| Crystal | Space group | System | Theory | Remark | Result |
|---|---|---|---|---|---|
| NiCoHfSi2 | #119 | - | r²SCAN | - | density of states within about 0.2 eV of the Fermi level 0.400 states/eV per atom; spin polarisation near the Fermi level 3.98 %; largest spin moment on one atom 0.832 μB |
| hcp La | P63/mmc | +1.6% biaxial strain in the (0001) plane | LDA | - | density of states within about 0.2 eV of the Fermi level 1.795 states/eV per atom; mean Fermi velocity 3.812 10⁵ m/s; mean in-plane stress, positive in tension 0.677 GPa |
| Cd2AsPTe6 | #8 | with the lattice vectors of Cd2SbPTe6 | LDA | - | density of states within about 0.2 eV of the Fermi level 0.346 states/eV per atom |
| Fe2Mn | #164 | - | GGA-PBEsol | - | density of states within about 0.2 eV of the Fermi level 1.283 states/eV per atom; mean Fermi velocity 2.662 10⁵ m/s; spin polarisation near the Fermi level 53.51 %; largest spin moment on one atom 2.067 μB |
| Bi2RuVO6 | P4/mmm | at 8 GPa | vdW-DF-C09 | - | density of states within about 0.2 eV of the Fermi level 0.612 states/eV per atom; spin polarisation near the Fermi level 48.24 %; largest spin moment on one atom 0.847 μB |
| AlTa | #123 | - | PBE+rVV10L | doubtful | density of states within about 0.2 eV of the Fermi level 0.376 states/eV per atom |
| SnRuPb2O6 | #123 | - | GGA-PBEsol | - | density of states within about 0.2 eV of the Fermi level 0.357 states/eV per atom; spin polarisation near the Fermi level 10.79 %; largest spin moment on one atom 0.788 μB |
| Fe3Co7 | Amm2 | +2% biaxial strain in the (001) plane | GGA-PBEsol | - | density of states within about 0.2 eV of the Fermi level 1.239 states/eV per atom; spin polarisation near the Fermi level -58.02 %; largest spin moment on one atom 2.413 μB; mean in-plane stress, positive in tension 5.549 GPa |
| orthorhombic NiGe | Pnma | - | AM05 | - | density of states within about 0.2 eV of the Fermi level 0.299 states/eV per atom |
| Zr2Hf2C3N | #166 | -3.6% equibiaxial strain in (0001) | LAK | - | density of states within about 0.2 eV of the Fermi level 0.150 states/eV per atom |
| Ga2CdAs2 | #65 | - | r2SCAN+rVV10 | - | density of states within about 0.2 eV of the Fermi level 0.360 states/eV per atom |
| RuPt2CoSi4 | #6 | under 1.5 GPa | r²SCAN | - | density of states within about 0.2 eV of the Fermi level 0.177 states/eV per atom; spin polarisation near the Fermi level 20.96 %; largest spin moment on one atom 0.262 μB |